rev-vdW-DF2 run on reaction Rh(cod)(Cp)* → Rh(Cp)* + cod* on Rh(111) precovered with 1.3 (Cp) per nm², 1.57 nm² cell, cod: 1,5-cyclooctadiene (remark: this method missed its lab check on clean surfaces' barriers; DFT didn't follow the whole path; the clean surface's value is doubtful) finished: transition-state destabilization relative to the clean surface, both energies referenced to the gas (positive = less stable) = 0.30 eV
rev-vdW-DF2 run on dissociation of adsorbed SiH2I2 into SiHI2* and H* on the Co/Si-terminated (100) surface of CoSi at a Cp precoverage of 1.9 nm⁻², surface cell area 1.56 nm² (remark: this method missed its lab check on clean surfaces' barriers; the clean surface's cell may differ in width; the clean surface's value is doubtful) finished: transition-state destabilization relative to the clean surface, both energies referenced to the gas (positive = less stable) = -0.20 eV
RPBE//rev-vdW-DF2 run on the reaction H2* → 2 H* on Al-terminated γ-TiAl(110) precovered with 7.3 I per nm², 1.37 nm² cell (remark: the surface itself rearranges; counts from the reactant's rearranged layer; the search may have missed a lower arrangement of the layer; may include a further rebuilding of the surface; the saddle is mainly another motion than the bond's breaking; it binds differently on the clean surface) finished: transition-state destabilization relative to the clean surface, both energies referenced to the gas (positive = less stable) = 0.01 eV
rev-vdW-DF2 run on reaction Al(CH3)2Cl* → Al(CH3)Cl* + CH3* on Al-terminated RuAl(100) precovered with 2.5 (EtCp) per nm², surface cell area 1.61 nm² (remark: this method missed its lab check on clean surfaces' barriers; the barrier may be too high, as the path starts above the reactants' lowest state; the saddle has no imaginary mode on a rigid slab; the layer rearranges into a higher form than its reference, and a lower one may exist; the search may have missed a lower arrangement of the layer; the clean surface's cell may differ in width) finished: transition-state destabilization relative to the clean surface, both energies referenced to the gas (positive = less stable) = 0.93 eV
r2SCAN+rVV10//rev-vdW-DF2 run on reaction SiH3Cl* → SiH2Cl* + H* on Si-terminated MnP-type RhSi(011) (axes b < a < c) precovered with 4.4 PF3 per nm², surface cell area 1.58 nm² (remark: the same calculation in rev-vdW-DF2 missed its lab check on clean surfaces' barriers; it binds differently on the clean surface; the top lies below the separated reactants or products) finished: transition-state destabilization relative to the clean surface, both energies referenced to the gas (positive = less stable) = 0.12 eV
optB88-vdW//rev-vdW-DF2 run on transfer of one hydrogen atom from HCOOH* to the surface, leaving COOH*, on Ir(211) initially covered with 1.6 Cp rings/nm², surface cell area 1.82 nm² (remark: the same calculation in rev-vdW-DF2 missed its lab check on clean surfaces' barriers; the clean surface's cell may differ in width; the clean surface's value is doubtful) finished: transition-state destabilization relative to the clean surface, both energies referenced to the gas (positive = less stable) = 0.10 eV
rev-vdW-DF2 run on *HCOOH → *HCOO + *H on (CH3)3CN*-precovered Mo(321), 3.0 (CH3)3CN* nm⁻², surface cell area 1.67 nm² (remark: this method missed its lab check on clean surfaces' barriers; the layer has a lower arrangement that the search missed; counts from the reactant's rearranged layer; the search may have missed a lower arrangement of the layer; the clean surface's cell may differ in width) finished: transition-state destabilization relative to the clean surface, both energies referenced to the gas (positive = less stable) = 0.18 eV
optB88-vdW//rev-vdW-DF2 run on SiHI2–H bond-breaking step SiH2I2* → SiHI2* + H* on Si-terminated t-WSi2(112) with 4.8 CH3 nm⁻² preadsorbed, surface cell area 1.24 nm² (remark: the same calculation in rev-vdW-DF2 missed its lab check on clean surfaces' barriers; the surface itself rearranges; the layer rearranges into a higher form than its reference, and a lower one may exist; it binds differently on the clean surface) finished: transition-state destabilization relative to the clean surface, both energies referenced to the gas (positive = less stable) = 1.12 eV
optB88-vdW//rev-vdW-DF2 run on the reaction (CH3)3CNH2* → CH3C(CH2)(CH3)NH2* + H* on Ru(0001) precovered with 3.1 Me-amd per nm², 1.59 nm² cell, Me-amd: N,N'-dimethylacetamidinate (remark: the same calculation in rev-vdW-DF2 missed its lab check on clean surfaces' barriers; it binds differently on the clean surface; the clean surface's cell may differ in width) finished: transition-state destabilization relative to the clean surface, both energies referenced to the gas (positive = less stable) = 1.54 eV
RPBE//rev-vdW-DF2 run on reaction Ti(CH3CH(CH3)O)4* → Ti(CH3CH(CH3)O)3(CH3C(CH3)O)* + H* on Si-terminated C54-TiSi2(111) precovered with 4.4 I per nm², surface cell area 1.82 nm² (remark: it binds differently on the clean surface) finished: transition-state destabilization relative to the clean surface, both energies referenced to the gas (positive = less stable) = 0.79 eV
rev-vdW-DF2 run on reaction Ni(iPr-amd)2* → Ni(iPr-amd)* + iPr-amd* on Ni/Si-terminated NiSi(111) precovered with 1.3 N(CH3)2 per nm², 1.54 nm² cell, iPr-amd: N,N'-diisopropylacetamidinate (remark: this method missed its lab check on clean surfaces' barriers; the surface itself rearranges; the layer rearranges into a higher form than its reference, and a lower one may exist; the clean surface was searched harder than the layer; DFT didn't follow the whole path; the clean surface's value is doubtful) finished: transition-state destabilization relative to the clean surface, both energies referenced to the gas (positive = less stable) = 0.48 eV
RPBE//rev-vdW-DF2 run on the reaction PtCl2(CO)2* → PtCl2(CO)* + CO* on Si-terminated PtSi(011) (axes b < a < c) precovered with 5.7 I per nm², 1.58 nm² cell (remark: the surface itself rearranges; the layer rearranges into a higher form than its reference, and a lower one may exist; getting through the layer probably has a higher barrier; only an estimate, as no saddle converged; it binds differently on the clean surface; the clean surface's value is doubtful) finished: transition-state destabilization relative to the clean surface, both energies referenced to the gas (positive = less stable) = 3.23 eV